First-principles data

Formula	Case	Theory	Remark	Core-level Co 2p3/2 binding energy (from the Fermi level, calibrated to one measured line) [eV]
clean (0001) surface of cobalt	surface Co atom (bonded to H and 9 Co, and to O of the adsorbate; 0.1 Å above the adsorbate-free surface's top heavy atom) beside the adsorbed product of the step OH* → O* + H* (earlier: OH is adsorbed alone), coverage 1.19 per nm²	r²SCAN ΔSCF on r²SCAN+rVV10 geometries	its calibration, in a metal, may not carry over; the product may have lower forms; about the mean of a spin-split line	778.43